| Formula | Case | Functional | Remark | Result |
|---|---|---|---|---|
| α-quartz SiO2(0001) with 9.7 geminal silanols per nm², then modified (added HCl: 4.2 per nm²) | recoil ejection of Cl from the surface, kick along the outward normal to the Cl atom, which has no covalent bonds to the surface and lies 1.03 Å below the highest atom, 1.44 nm² cell at 0 K | r2SCAN+rVV10 on r2SCAN geometries | not checked against measurements; it's an ion on the surface but leaves neutral, so this includes moving an electron | energy required to fully detach neutral Cl without re-optimisation of any atomic positions 5.70 eV |
| Ge–Se bond cleavage in GeH2(OH)-SeGeH3 (a cluster model of GeSe) by HCl in aqueous solution | 3 further explicit waters, etchant at 1 mol/L, its parts already together, associative path | B3LYP-D4/C-PCM | this method missed its lab check | rise in G at 25 °C evaluated between the same two points as the ωB97M-V barrier 66.8 kJ/mol |
| gaseous Mg(tBu)2 | name: bis(tert-butyl)magnesium | binary-encounter-Bethe (BEB) theory on Hartree-Fock orbitals with an ωB97M-V threshold | not checked against measurements | electron energy at the peak of the ionisation cross section 70 eV |
| cyclo[C(CH2CH3)(SiH)CHCHCHCH]_ads → cyclo[C(CH2CH3)(Si)CHCHCHCH]_ads + H_ads at the Co/Si-terminated CoSi2(110) surface | - | rev-vdW-DF2 | this method missed its lab check | intrinsic activation energy of the surface step, from the adsorbed reactant 0.54 eV |